Crystal	Space group	Method	Result
Sr2ScO4	I4/mmm	HSE12s	isotropic shear modulus μ (Hill approximation) 54.87 GPa; Young's modulus E in the Hill approximation 142.1 GPa; elastic stiffness coefficient c$_{11}$ 209.8 GPa; elastic stiffness coefficient c$_{12}$ 60.95 GPa; elastic stiffness coefficient c$_{13}$ 63.46 GPa; elastic stiffness coefficient c$_{33}$ 243.8 GPa
monoclinic LaAlS$_2$	P2$_1$/m, no. 11	PET-MAD-S 1.6+D3(BJ) (machine-learned potential)	isotropic shear modulus μ (Hill approximation) 39.18 GPa; Young's modulus E in the Hill approximation 96.19 GPa; highest zone-center phonon frequency of the computed cell 405.9 cm-1; ν$_H$ 0.227; polycrystalline longitudinal sound velocity 4.980 km s⁻¹; isotropic aggregate V$_S$ 2.958 km s⁻¹